BaAgAl3 in I4mm, neutral Ba vacancy, 25-atom cell / WC / DOS within ~0.4 eV of EF 0.466 states/eV per atom
CuSO4, sheet / r²SCAN / largest atomic spin magnetic moment 0.669 μ_B
Y3RuO7 in #20, Co_Ru center, 1 of 4 replaced / HSE06 (remark: not the ground state) / calculated E_LUMO − E_HOMO 1.687 eV / M_tot per cell 11 μ_B / largest atomic spin magnetic moment 1.827 μ_B
Sc3CoCu2(010) surface in #65, 6.7 Å thick / r²SCAN / total magnetic moment per atom 0.0 Bohr magnetons per atom
Hf2SiGe in #123 / PET-OMAD-S (machine-learned potential) / bulk modulus K 122 GPa
VSn2Se6 in R-3, sheet, 2 layers / rVV10 (remark: not the ground state; doubtful) / DOS within ~0.2 eV of EF 0.307 states/eV per atom
lithium tellurate in #91 / LDA (remark: doubtful: it includes the strain energy of another functional's geometry) / E_form -1.9 eV atom⁻¹
HfZrV2Se8 in #12, atomically thin sheet, 2-layer / HSE06+D3(BJ) (remark: doubtful: this k-mesh is coarse for a metal) / E_vac − EF 6.1 eV
TiMoS2Se2 in P3m1, neutral Ti vacancy, 24-atom cell / rVV10 (remark: doubtful: the cell, or its vacuum, may be too small for this result) / DOS within ~0.4 eV of EF 0.108 states/eV per atom
Co2Ga2Sn(0001) surface in #164, 4.9 Å thick / mBEEF / DOS within ~0.2 eV of EF 0.597 states/eV per atom
BiSbSi2O7 in C2 / PBEsol / me* 0.69 m_e
ScPd2Cu(100) surface in #139, 6.0 Å thick / BEEF-vdW (remark: doubtful) / DOS within ~0.2 eV of EF 0.479 states/eV per atom
trirutile WV2O6(100) surface, 9.3 Å thick / HSE12s (remark: doubtful: the run may have ended in a false, metastable or unconverged electronic or spin state) / ionization energy 7.4 eV
Mg3Zn2Sn(110) surface in #123, 4.7 Å thick / r²SCAN (remark: doubtful) / DOS within ~0.2 eV of EF 0.289 states/eV per atom
Nb2W5(0001) surface in #166, 6.4 Å thick / HSE06 / DOS within ~0.2 eV of EF 0.757 states/eV per atom
Al5GaSe6 in Cm / HSE06+D3 / average distance between Al and its 4 nearest neighbours 2.466 Å
Mg2BN2Br(010) surface in #15, 9.9 Å thick / HSE12s / electron affinity 2.5 eV
Hf3Ti3Ge2Si(10-10) surface in #189, 6.0 Å thick / HSE06 / E_vac − EF 3.9 eV
LiFe2P2 in #69 / TM / DOS within ~0.4 eV of EF 0.628 states/eV per atom
Rb2NaMnF6(100) surface in #139, 11.7 Å thick / r²SCAN / largest atomic spin magnetic moment 3.432 μ_B
TaW2Mo in Imm2 / MACE-MPA-0 (machine-learned potential) / softest optical mode frequency at q = 0 (negative if unstable) 142.9 cm⁻¹
La4GePTe2 in #10, neutral V_La center (next to 1 Ge, 2 P and 3 Te), simulation box of 32 atoms / HSE06 / DOS within ~0.4 eV of EF 0.158 states/eV per atom
PdNiGe in #189 / PBEsol / bulk modulus K 190 GPa
ZrPtPdIn(110) surface in #216, 4.6 Å thick / HSE06 / calculated Eg 0.0 eV
IrCo4Al5 in #123 / LDA / DOS within ~0.2 eV of EF 0.449 states/eV per atom
CuAsO4 in #82 / LDA / calculated largest gap near EF 2.579 eV / calculated E_LUMO − E_HOMO 0.666 eV
La3Pt2NiSn3(10-10) surface in #189, 13.1 Å thick / r²SCAN+rVV10 / γ_surf 1.3 J/m2
CaGeTe2 in #6 / r²SCAN / unit cell dimension a 4.530 Å / b 4.347 Å / unit cell dimension c 6.352 Å
Ti2CO, (110) thin film, ≈8 Å thick, Ti → V substitution at the outermost Ti sites / PBEsol / average nearest-neighbor distance 1.975 Å / thickness d from the bottommost to the topmost atom 6.082 Å / substituent–host nearest-neighbor distance in the film 1.960 Å
Cd4Se3Te in #38, neutral V_Se center (site 2 of 2), 32-atom host supercell, chemical potentials taken from the elemental phases / r²SCAN+D4 (remark: doubtful: it includes the strain energy of another functional's geometry) / formation energy 3.0 eV
Cu4AgPd2In3Sn2 in Cm / PBEsol / mean atomic volume 19 Å³ per atom
Mg3Zn3S4Se2 in P3m1 / MACE-MPA-0 (machine-learned potential) / bulk modulus K 56 GPa